First-principles data

(001)-oriented monoclinic lithium tellurite surface (C2/c), top layer Te, then O, from the bulk band edges by r2SCAN+rVV10 => electron affinity 1.78 eV
orthorhombic Mg2GaPN4 (Pmn2_1), N-on-Ga antisite defect, Δμ at the growth limit of lowest defect ΔH_f by r2SCAN with HSE06 band edges => formation energy with Fermi level in mid gap 7.59 eV